First-principles data

rhombohedral GeBiGaTe4 (space group R3m, #160), -1% biaxial strain in the (0001) plane; rev-vdW-DF2; N(E) within ~0.2 eV of EF: 0.305 states/eV per atom; strain energy: 1.252 meV atom⁻¹; mean in-plane normal stress in the tension-positive convention: -0.621 GPa